DFT results

Within harmonic transition-state theory on rev-vdW-DF2, the decomposition step of surface-bound cyclic C(CH)CCCCHCH to cyclic C(C)CCCCHCH plus adsorbed H on Ru(10-15) (remark: this method missed its lab check on barriers) is found to have a log10 of the forward rate constant in s⁻¹ (200 °C) of 6.5, a log10 of the forward rate constant in s⁻¹ (300 °C) of 7.8, a log10 of the forward rate constant in s⁻¹ (400 °C) of 8.7 and a log10 of the backward rate constant in s⁻¹ (300 °C, per site at unit coverages) of 6.7.
Within harmonic transition-state theory on optB88-vdW//rev-vdW-DF2, adsorbed TiHCl3 + adsorbed H → adsorbed TiCl3 + adsorbed H2 on Al-terminated Al3Ti(110) (remark: the same calculation in rev-vdW-DF2 missed its lab check on barriers; the saddle is only one stage's, and another may be higher; DFT didn't follow the whole path) is found to have a log10 of the forward rate constant in s⁻¹ (200 °C, per site at unit coverages) of 3.8, a log10 of the forward rate constant in s⁻¹ (300 °C, per site at unit coverages) of 5.5, a log10 of the forward rate constant in s⁻¹ (400 °C, per site at unit coverages) of 6.7 and a log10 of the backward rate constant in s⁻¹ (300 °C, per site at unit coverages) of 6.7.
the decomposition of Si2Cl6* to SiCl2SiCl3* + Cl* over silicon-terminated tetragonal MoSi2(112) with preadsorbed oxygen (9.7 atoms/nm²) (slab cell with a surface area of 1.24 nm²) was studied in harmonic transition-state theory on RPBE//rev-vdW-DF2 (remark: the surface itself rearranges; the layer rearranges into a lower form than its reference; the layer has a lower arrangement that the search missed; counts from the reactant's rearranged layer; the search may have missed a lower arrangement of the layer; may include a further rebuilding of the surface; the barrier may be too low, as DFT didn't follow the whole path; the reactant is unbound in this method, so this means little), where its log10 of the forward rate constant in s⁻¹ (200 °C) equals 1.5, its log10 of the forward rate constant in s⁻¹ (300 °C) equals 3.6 and its log10 of the forward rate constant in s⁻¹ (400 °C) equals 5.0.
the reaction CH3CH(CH3)NCCHN* → CH3C(CH3)NCCHN* + H* on Al/Co-terminated CoAl(110) was studied in harmonic transition-state theory on optB88-vdW//rev-vdW-DF2 (remark: the same calculation in rev-vdW-DF2 missed its lab check on barriers), where its log10 of the forward rate constant in s⁻¹ (200 °C) equals 5.9, its log10 of the forward rate constant in s⁻¹ (300 °C) equals 7.1, its log10 of the forward rate constant in s⁻¹ (400 °C) equals 7.9 and its log10 of the backward rate constant in s⁻¹ (300 °C, per site at unit coverages) equals 0.7.
Within harmonic transition-state theory on rev-vdW-DF2, the Al(CH3)3* → Al(CH3)2* + CH3* step on the Al-terminated (110) facet of γ-TiAl (remark: this method missed its lab check on barriers) is found to have a log10 of the forward rate constant in s⁻¹ (200 °C) of 11.7, a log10 of the forward rate constant in s⁻¹ (300 °C) of 11.8, a log10 of the forward rate constant in s⁻¹ (400 °C) of 11.8, a log10 of the backward rate constant in s⁻¹ (300 °C, per site at unit coverages) of 11.1 and a log10 of the reaction probability per collision from the gas (300 °C) of 0.0.
the reaction SiCl* → Cl* + Si* on Si-terminated MnP-type RhSi(011) (axes b < a < c) was studied in harmonic transition-state theory on optB88-vdW//rev-vdW-DF2 (remark: the same calculation in rev-vdW-DF2 missed its lab check on barriers), where its log10 of the forward rate constant in s⁻¹ (200 °C) equals 8.0, its log10 of the forward rate constant in s⁻¹ (300 °C) equals 8.7, its log10 of the forward rate constant in s⁻¹ (400 °C) equals 9.3 and its log10 of the backward rate constant in s⁻¹ (300 °C, per site at unit coverages) equals 5.5.
Within harmonic transition-state theory on optB88-vdW//rev-vdW-DF2, the cyclo[CH(SiCl)CHCHCHCH](a) → Cp(a) + SiCl(a) step on a NiSi(111) slab with mixed Ni–Si termination (remark: the same calculation in rev-vdW-DF2 missed its lab check on barriers; the saddle has no imaginary mode on a rigid slab) is found to have a log10 of the forward rate constant in s⁻¹ (200 °C) of 6.8, a log10 of the forward rate constant in s⁻¹ (300 °C) of 7.9, a log10 of the forward rate constant in s⁻¹ (400 °C) of 8.7 and a log10 of the backward rate constant in s⁻¹ (300 °C, per site at unit coverages) of 0.7.
Within harmonic transition-state theory on r2SCAN+rVV10//rev-vdW-DF2, the elementary step CH3CH(CH3)NCCH2* + * → CH3C(CH3)NCCH2* + H* on CoSi2(111) with Si termination (remark: the same calculation in rev-vdW-DF2 missed its lab check on barriers) is found to have a log10 of the forward rate constant in s⁻¹ (200 °C) of 0.8, a log10 of the forward rate constant in s⁻¹ (300 °C) of 2.9, a log10 of the forward rate constant in s⁻¹ (400 °C) of 4.4, a log10 of the backward rate constant in s⁻¹ (300 °C, per site at unit coverages) of 5.8 and a log10 of the reaction probability per collision from the gas (300 °C) of 0.0.
Within harmonic transition-state theory on RPBE//rev-vdW-DF2, the reaction MoO(N(CH3)2)* → Mo(N(CH3)2)* + O* on Mo(111) is found to have a log10 of the forward rate constant in s⁻¹ (200 °C) of 3.6, a log10 of the forward rate constant in s⁻¹ (300 °C) of 5.3, a log10 of the forward rate constant in s⁻¹ (400 °C) of 6.4 and a log10 of the backward rate constant in s⁻¹ (300 °C, per site at unit coverages) of 8.2.
the transfer of one chlorine atom from adsorbed MoNCl to the Mo/N-terminated β-Mo2N(001) surface to leave adsorbed MoN was studied in harmonic transition-state theory on r2SCAN+rVV10//rev-vdW-DF2 (remark: the same calculation in rev-vdW-DF2 missed its lab check on barriers; the saddle has no imaginary mode on a rigid slab), where its log10 of the forward rate constant in s⁻¹ (200 °C) equals 4.4, its log10 of the forward rate constant in s⁻¹ (300 °C) equals 5.8, its log10 of the forward rate constant in s⁻¹ (400 °C) equals 6.9 and its log10 of the backward rate constant in s⁻¹ (300 °C, per site at unit coverages) equals 11.7.
the reaction SiF* + H* → HF* + Si* on Si-terminated Mo5Si3(110) was studied in harmonic transition-state theory on optB88-vdW//rev-vdW-DF2 (remark: the same calculation in rev-vdW-DF2 missed its lab check on barriers), where its log10 of the forward rate constant in s⁻¹ (200 °C, per site at unit coverages) equals -12.9, its log10 of the forward rate constant in s⁻¹ (300 °C, per site at unit coverages) equals -8.3, its log10 of the forward rate constant in s⁻¹ (400 °C, per site at unit coverages) equals -5.1 and its log10 of the backward rate constant in s⁻¹ (300 °C, per site at unit coverages) equals 8.5.
Within harmonic transition-state theory on optB88-vdW//rev-vdW-DF2, the dissociation of IrO(Me-amd)* into Ir(Me-amd)* and O* on the Ir(111) surface (Me-amd: N,N'-dimethylacetamidinate) (remark: the same calculation in rev-vdW-DF2 missed its lab check on barriers; the barrier may be far too high, as the path may not begin at the reactant's lowest pose) is found to have a log10 of the forward rate constant in s⁻¹ (200 °C) of 3.7, a log10 of the forward rate constant in s⁻¹ (300 °C) of 5.6, a log10 of the forward rate constant in s⁻¹ (400 °C) of 6.9 and a log10 of the backward rate constant in s⁻¹ (300 °C, per site at unit coverages) of 6.3.
Within harmonic transition-state theory on r2SCAN+rVV10//rev-vdW-DF2, the reaction Ru(chd)(CO)3* → Ru(cyclo[CH2CHCHCHCHCH])(CO)3* + H* on Ru/Si-terminated CsCl-type RuSi(110) (chd: 1,3-cyclohexadiene) (remark: the same calculation in rev-vdW-DF2 missed its lab check on barriers; the barrier may be too low, as DFT didn't follow the whole path) is found to have a log10 of the forward rate constant in s⁻¹ (200 °C) of 4.3, a log10 of the forward rate constant in s⁻¹ (300 °C) of 5.9, a log10 of the forward rate constant in s⁻¹ (400 °C) of 7.0, a log10 of the backward rate constant in s⁻¹ (300 °C, per site at unit coverages) of -4.3 and a log10 of the reaction probability per collision from the gas (300 °C) of -5.3.
the reaction W(C6H6)* → W(cyclo[CCHCHCHCHCH])* + H* on Si-terminated tetragonal WSi2(112) was studied in harmonic transition-state theory on RPBE//rev-vdW-DF2, where its log10 of the forward rate constant in s⁻¹ (200 °C) equals -4.4, its log10 of the forward rate constant in s⁻¹ (300 °C) equals -1.4, its log10 of the forward rate constant in s⁻¹ (400 °C) equals 0.8 and its log10 of the backward rate constant in s⁻¹ (300 °C, per site at unit coverages) equals -3.9.
Within harmonic transition-state theory on RPBE//rev-vdW-DF2, the reaction NiCp2* → Ni(Cp)* + (Cp)* on Ni-terminated δ-Ni2Si(100) (axes b < a < c) precovered with 6.4 CH3 per nm² (slab cell with a surface area of 1.57 nm²) (remark: a lower path may have been missed; DFT didn't follow the whole path; may be too fast, as any rise to the separated fragments isn't counted; the reactant is unbound in this method, so this means little) is found to have a log10 of the forward rate constant in s⁻¹ (200 °C) of -7.6, a log10 of the forward rate constant in s⁻¹ (300 °C) of -4.0 and a log10 of the forward rate constant in s⁻¹ (400 °C) of -1.5.
Within harmonic transition-state theory on r2SCAN+rVV10//rev-vdW-DF2, CH2C* → CHC* + H* on C49 TiSi2(021) (Si-terminated, a < c < b setting) (remark: the same calculation in rev-vdW-DF2 missed its lab check on barriers) is found to have a log10 of the forward rate constant in s⁻¹ (200 °C) of 4.9, a log10 of the forward rate constant in s⁻¹ (300 °C) of 6.2, a log10 of the forward rate constant in s⁻¹ (400 °C) of 7.2 and a log10 of the backward rate constant in s⁻¹ (300 °C, per site at unit coverages) of 5.8.
Within harmonic transition-state theory on RPBE//rev-vdW-DF2, Al(CH3)2BrCl* dissociation into Al(CH3)BrCl* and CH3* on the Al/Sc-terminated Al3Sc(111) surface (remark: only an estimate, as no saddle converged) is found to have a log10 of the forward rate constant in s⁻¹ (200 °C) of 4.6, a log10 of the forward rate constant in s⁻¹ (300 °C) of 5.8, a log10 of the forward rate constant in s⁻¹ (400 °C) of 6.7 and a log10 of the backward rate constant in s⁻¹ (300 °C, per site at unit coverages) of 5.2.
the decomposition of adsorbed IrF to adsorbed atomic Ir and F on silicon-terminated IrSi(011) (b < a < c axis convention) was studied in harmonic transition-state theory on optB88-vdW//rev-vdW-DF2 (remark: the same calculation in rev-vdW-DF2 missed its lab check on barriers; the saddle has no imaginary mode on a rigid slab; an earlier saddle may be higher), where its log10 of the forward rate constant in s⁻¹ (200 °C) equals 6.5, its log10 of the forward rate constant in s⁻¹ (300 °C) equals 7.5, its log10 of the forward rate constant in s⁻¹ (400 °C) equals 8.1 and its log10 of the backward rate constant in s⁻¹ (300 °C, per site at unit coverages) equals -1.0.
Within harmonic transition-state theory on RPBE//rev-vdW-DF2, the reaction WO2Br* → WOBr* + O* on W(110) is found to have a log10 of the forward rate constant in s⁻¹ (200 °C) of 11.5, a log10 of the forward rate constant in s⁻¹ (300 °C) of 11.8, a log10 of the forward rate constant in s⁻¹ (400 °C) of 12.0 and a log10 of the backward rate constant in s⁻¹ (300 °C, per site at unit coverages) of 4.6.
the surface reaction CHCHCHC* + O* ⟶ CCHCHC* + OH* on the Rh(111) slab was studied in harmonic transition-state theory on optB88-vdW//rev-vdW-DF2 (remark: the same calculation in rev-vdW-DF2 missed its lab check on barriers), where its log10 of the forward rate constant in s⁻¹ (200 °C, per site at unit coverages) equals -0.3, its log10 of the forward rate constant in s⁻¹ (300 °C, per site at unit coverages) equals 2.1, its log10 of the forward rate constant in s⁻¹ (400 °C, per site at unit coverages) equals 3.8 and its log10 of the backward rate constant in s⁻¹ (300 °C, per site at unit coverages) equals 2.1.
Within harmonic transition-state theory on rev-vdW-DF2, the surface reaction TaBr5(ads) + AlH3(ads) → AlH3Br(ads) + TaBr4(ads) on Al-terminated Al3Ta(110) (remark: this method missed its lab check on barriers) is found to have a log10 of the forward rate constant in s⁻¹ (200 °C, per site at unit coverages) of 4.3, a log10 of the forward rate constant in s⁻¹ (300 °C, per site at unit coverages) of 5.8, a log10 of the forward rate constant in s⁻¹ (400 °C, per site at unit coverages) of 6.9 and a log10 of the backward rate constant in s⁻¹ (300 °C, per site at unit coverages) of -4.1.
Within harmonic transition-state theory on optB88-vdW//rev-vdW-DF2, the elementary step H2O2* → 2OH* on the Cu(111) surface (remark: the same calculation in rev-vdW-DF2 missed its lab check on barriers) is found to have a log10 of the forward rate constant in s⁻¹ (200 °C) of 11.9, a log10 of the forward rate constant in s⁻¹ (300 °C) of 12.0, a log10 of the forward rate constant in s⁻¹ (400 °C) of 12.1, a log10 of the backward rate constant in s⁻¹ (300 °C, per site at unit coverages) of -15.1 and a log10 of the reaction probability per collision from the gas (300 °C) of -0.2.
Within harmonic transition-state theory on r2SCAN+rVV10//rev-vdW-DF2, the Ti(NH3)_ads → Ti_ads + NH3_ads step on the N/Ti-terminated TiN(100) surface (remark: the same calculation in rev-vdW-DF2 missed its lab check on barriers) is found to have a log10 of the forward rate constant in s⁻¹ (200 °C) of 8.3, a log10 of the forward rate constant in s⁻¹ (300 °C) of 9.0, a log10 of the forward rate constant in s⁻¹ (400 °C) of 9.5 and a log10 of the backward rate constant in s⁻¹ (300 °C, per site at unit coverages) of 11.9.
Within harmonic transition-state theory on optB88-vdW//rev-vdW-DF2, the elementary step CH3NC(CH3)NCH2* + * → CH3NC(CH3)NCH* + H* on Ni(111) (remark: the same calculation in rev-vdW-DF2 missed its lab check on barriers) is found to have a log10 of the forward rate constant in s⁻¹ (200 °C) of 7.4, a log10 of the forward rate constant in s⁻¹ (300 °C) of 8.5, a log10 of the forward rate constant in s⁻¹ (400 °C) of 9.2, a log10 of the backward rate constant in s⁻¹ (300 °C, per site at unit coverages) of 7.5 and a log10 of the reaction probability per collision from the gas (300 °C) of 0.0.
the elementary step SiBrCH3* + * → SiCH3* + Br* on TaSi2(10-12) with Si termination was studied in harmonic transition-state theory on RPBE//rev-vdW-DF2, where its log10 of the forward rate constant in s⁻¹ (200 °C) equals 9.2, its log10 of the forward rate constant in s⁻¹ (300 °C) equals 9.8, its log10 of the forward rate constant in s⁻¹ (400 °C) equals 10.2 and its log10 of the backward rate constant in s⁻¹ (300 °C, per site at unit coverages) equals 4.4.
Within harmonic transition-state theory on RPBE//rev-vdW-DF2, the reaction RuH2* + H* → RuH* + H2* on Al-terminated RuAl(100) (remark: a stray imaginary mode, so a lower structure may lie near; a lower minimum lies just before the saddle; no saddle was found on the path) is found to have a log10 of the forward rate constant in s⁻¹ (200 °C, per site at unit coverages) of 5.0, a log10 of the forward rate constant in s⁻¹ (300 °C, per site at unit coverages) of 7.2 and a log10 of the forward rate constant in s⁻¹ (400 °C, per site at unit coverages) of 8.8.
Within harmonic transition-state theory on RPBE//rev-vdW-DF2, the reaction CHCHNH* → CHCHN* + H* on Si-terminated NiSi2(111) is found to have a log10 of the forward rate constant in s⁻¹ (200 °C) of -0.1, a log10 of the forward rate constant in s⁻¹ (300 °C) of 2.1, a log10 of the forward rate constant in s⁻¹ (400 °C) of 3.7 and a log10 of the backward rate constant in s⁻¹ (300 °C, per site at unit coverages) of 7.7.
Within harmonic transition-state theory on r2SCAN+rVV10//rev-vdW-DF2, the elementary step CH3CHCHC* + * → CH2CHCHC* + H* on NbSi2(10-12) with Si termination (remark: the same calculation in rev-vdW-DF2 missed its lab check on barriers) is found to have a log10 of the forward rate constant in s⁻¹ (200 °C) of -0.2, a log10 of the forward rate constant in s⁻¹ (300 °C) of 2.1, a log10 of the forward rate constant in s⁻¹ (400 °C) of 3.8 and a log10 of the backward rate constant in s⁻¹ (300 °C, per site at unit coverages) of 3.7.
Within harmonic transition-state theory on RPBE//rev-vdW-DF2, the reaction AlHCl2* → AlHCl* + Cl* on Co(0001) (remark: a bond is so stretched that an adsorbate may be little more than its pieces; the path may not begin at the reactant's pose) is found to have a log10 of the forward rate constant in s⁻¹ (200 °C) of 12.4, a log10 of the forward rate constant in s⁻¹ (300 °C) of 12.4 and a log10 of the forward rate constant in s⁻¹ (400 °C) of 12.4.
Within harmonic transition-state theory on r2SCAN+rVV10//rev-vdW-DF2, the dissociation of adsorbed Co(CH3N(CH2)CH2CH2N(CH3)CH3)Cl2 into adsorbed CoCl2 and adsorbed CH3N(CH2)CH2CH2N(CH3)CH3 on Co/Si-terminated CoSi(100) (remark: the same calculation in rev-vdW-DF2 missed its lab check on barriers; the energy of spin polarization is rev-vdW-DF2's; no saddle, as the path falls straight to the products; the slab's lower magnetic state isn't used) is found to have a log10 of the forward rate constant in s⁻¹ (200 °C) of 11.9, a log10 of the forward rate constant in s⁻¹ (300 °C) of 12.1, a log10 of the forward rate constant in s⁻¹ (400 °C) of 12.3 and a log10 of the backward rate constant in s⁻¹ (300 °C, per site at unit coverages) of 9.3.
Within harmonic transition-state theory on r2SCAN+rVV10//rev-vdW-DF2, the elementary step SiCl2F2* + * → SiClF2* + Cl* on Mo3Si(110) with Si termination (remark: the same calculation in rev-vdW-DF2 missed its lab check on barriers; DFT didn't follow the whole path) is found to have a log10 of the forward rate constant in s⁻¹ (200 °C) of 8.4, a log10 of the forward rate constant in s⁻¹ (300 °C) of 9.0, a log10 of the forward rate constant in s⁻¹ (400 °C) of 9.4, a log10 of the backward rate constant in s⁻¹ (300 °C, per site at unit coverages) of 1.7 and a log10 of the reaction probability per collision from the gas (300 °C) of -4.0.
the reaction TaF2* → TaF* + F* on N-terminated ε-TaN(10-11) was studied in harmonic transition-state theory on r2SCAN+rVV10//rev-vdW-DF2 (remark: the same calculation in rev-vdW-DF2 missed its lab check on barriers), where its log10 of the forward rate constant in s⁻¹ (200 °C) equals 6.1, its log10 of the forward rate constant in s⁻¹ (300 °C) equals 7.3, its log10 of the forward rate constant in s⁻¹ (400 °C) equals 8.2 and its log10 of the backward rate constant in s⁻¹ (300 °C, per site at unit coverages) equals 5.9.